{"compound": "Br at the Cu(111)/TiN(111) coincidence interface with N-terminated TiN", "system": "lowest-energy site, one solute atom per 0.66 nm², 4:3 surface unit cell match, twist angle 30°, TiN strain -2.4% and -2.4%", "method": "DFT-r2SCAN", "remark": "an idealized interface, with no sites tried inside the TiN", "minimum Br-Cu distance from the solute [Å]": 2.38, "minimum Br-N distance from the solute [Å]": 2.70, "QTAIM charge of the Br solute [e]": -0.40, "bromine solute atomic volume from Voronoi analysis [Å^3]": 12.6}